When Sr3PtIn3Sn2 [No. 189] (ε_[0001] = -1%, uniaxial) is calculated with GGA-PBEsol, the cell volume per atom is 26.8 Å3/atom.
When Mg2CdZnTe4 [C2] is calculated with GGA-PBEsol, the hole effective mass mh* harmonically averaged over directions is 0.283 m0 and the total energy with respect to the P-4m2-ordered phase is -3.801 meV/atom.
When Ga3Al3N5As [No. 25] is calculated with SevenNet-0 (machine-learned potential) (remark: doubtful: it relaxed to a cell whose proportions differ from the given one's by over 8%), the heat of formation is -0.73 eV atom⁻¹.
When Fe4Co3 [No. 139] (pressure: 12 GPa) is calculated with GGA-PBEsol, the cell volume per atom is 10.4 Å3/atom.
We ran PET-OMat-S (machine-learned potential) on MnCo5Zn6 [No. 65] and found that its cell volume per atom is 12.2 Å3/atom.
When Ti2WPt3 [No. 156] is calculated with r²SCAN (remark: doubtful), the cell volume per atom is 15.7 Å3/atom.
We ran PBE0 on BaCoSeSO8 [No. 8] (moments aligned in the same direction) and found that its largest atomic spin magnetic moment is 2.738 μ_B.
We ran rVV10 on C38H40Cl6N6O2S2 [P-1] (at 0.5 GPa) (remark: doubtful) and found that its conduction-band effective mass is 1.05 m0.
When CH3SiNO [Pnma] (-1% biaxial strain in the (001) plane) is calculated with rVV10, the strain energy is 0.118 meV/atom and the half-trace of the in-plane stress tensor (compression negative) is -0.192 GPa.
When Hf2TiSi2 [No. 12] is calculated with GGA-PBEsol (remark: without LO-TO splitting), the maximum zone-center phonon frequency (no LO-TO splitting) is 506 1/cm.
When PrNi5 [P6/mmm] (+2.4% biaxial strain in the (0001) plane, other dimensions held) is calculated with MGGAC (remark: doubtful), the spin polarization P close to the Fermi level is -43.17 % and the largest atomic spin magnetic moment is 1.854 μ_B.
When Cs2Mg2KTlTe4 [No. 8] (sheared by +1.5% between the [100] and [010] axes) is calculated with GGA-PBEsol, the theoretical direct gap Eg,dir is 1.849 eV.
We ran r²SCAN on PbSeS [No. 10] and found that its lattice parameter along the a axis is 5.546 angstrom, its lattice constant b is 4.479 angstrom, its lattice parameter c is 7.241 angstrom, its ρ is 5.892 g/cc, its average nearest-neighbor distance is 2.486 angstrom and its angle between the a and c axes of the conventional cell is 94.16 degrees.
We ran EAM (force field) on TiCoPtAl [No. 119] (remark: doubtful: it relaxed to a cell whose proportions differ from the given one's by over 8%) and found that its lowest ω_opt(Γ) (< 0 if imaginary) is 144.3 1/cm.
We ran GLLB-SC on CuCd2GaS4 [No. 121] (uniaxial ε_[001] = -1.5%, ε⊥ = 0) and found that its hole effective mass mh* harmonically averaged over directions is 0.854 m0.
We ran GGA-PBEsol on MgCu3S3Te [No. 156] and found that its theoretical Eg is 0.00 eV.